- rhombohedral LiNbO3 (lithium metaniobate) in R3c, #161, LiNbO3-type crystal, [2-1-10] tensile test, cell otherwise free to relax: RPBE (remark: not checked against measurements) ε_eng at peak tensile stress 6.2 %
- cubic Cu (copper) in Fm-3m, #225, tensile axis ∥ [100], all other σij = 0: r²SCAN (remark: not checked against measurements; in r2SCAN an instability sets in before the peak) ε_eng at peak tensile stress 37.5 %
- cubic CoSi2 (cobalt disilicide) in Fm-3m, #225, cubic fluorite phase, [221] tensile loading, zero lateral and shear stresses: r²SCAN (remark: not checked against measurements; the functionals may not fail in the same way) ε_eng at peak tensile stress 8.8 %
- cubic Ge (germanium) in Fd-3m, #227, tensile axis ∥ [210], all other σij = 0: r²SCAN (remark: not checked against measurements) ε_eng at peak tensile stress 20 %
- Ga2O3 in C2/m, β-gallia-type structure, axes b < c < a, β = 104°, in tension along [001], other stresses relaxed: RPBE (remark: not checked against measurements; the functionals may not fail in the same way; the crystal gives way abruptly) ε_eng at peak tensile stress 11.6 %
- hexagonal SiC (carborundum) in P63mc, #186, 4H phase, stretched in the [2-1-13] direction, transverse and shear stresses relaxed: GGA-PBEsol (remark: not checked against measurements) ε_eng at peak tensile stress 17.5 %
- cubic InP (indium monophosphide) in F-43m, #216, tensile axis ∥ [221], all other σij = 0: RPBE (remark: not checked against measurements) ε_eng at peak tensile stress 17.5 %
- trigonal SiO2 (silicon(IV) oxide) in P3121, #152, alpha-quartz form, [2-1-10] tensile test, cell otherwise relaxed: r²SCAN (remark: not checked against measurements; in r2SCAN an instability sets in before the peak; the crystal gives way abruptly) ε_eng at peak tensile stress 36.2 %
- hexagonal C (carbon) in P63/mmc, #194, layered graphitic form, fully relaxed tensile deformation in the [0001] direction: optB88-vdW (remark: not checked against measurements) ε_eng at peak tensile stress 17.5 %
- cubic Ir (iridium) in Fm-3m, #225, tensile axis ∥ [211], all other σij = 0: RPBE (remark: not checked against measurements; in r2SCAN an instability sets in before the peak) ε_eng at peak tensile stress 12.5 %
- cubic RuAl (ruthenium monoaluminide) in Pm-3m, #221, tensile axis ∥ [211], all other σij = 0: r²SCAN (remark: not checked against measurements; run without spin, though a magnetic state lies lower at the highest stress; in r2SCAN an instability sets in before the peak) ε_eng at peak tensile stress 20 %
- LiTaO3 in R3c, LiNbO3-type structure, in tension along [10-1-1], other stresses relaxed: RPBE (remark: not checked against measurements) ε_eng at peak tensile stress 6.2 %